Computed values

Formula  Space group  System  Method  Result
In5P4Sb  Cm  +3% uniaxial strain along [100]  PET-OMAD-S+D3(BJ) (machine-learned potential)  E(ε) − E(0) 6.236 meV atom⁻¹; uniaxial stress (tension positive) 2.590 GPa
BaCuO4  P-1  -  DFT-HSE06  a-axis lattice constant 4.726 Å; cell length b 6.214 Å; lattice constant c 6.083 Å; ρ_calc 5.054 g/cm³; mean distance to the closest neighbouring atom 1.754 Å